Calculations on monoclinic In2GaAl2N5 [Cm, no. 8] with WC (remark: doubtful: it includes the strain energy of another functional's geometry) yield an energy relative to the composition-weighted average of Ga3Al2N5 and In3Al2N5 in their Imm2 forms of 7.828 meV per atom.

With r2SCAN meta-GGA, we obtain for rhombohedral Mg2Zn3STe4 [R3m, no. 160] (+1.5% biaxial strain in the (11-20) plane) a static dielectric constant κ of 9.3.

Calculations on tetragonal Nb2Se [P4/nmm, no. 129] with HSE06+D3(BJ) yield a lowest zone-center optical phonon frequency (negative if imaginary) of 65.13 cm^-1.

With DFT-LDA, we obtain for cubic antiperovskite Fe3ZnC a magnetic moment of 0.82 μB/atom.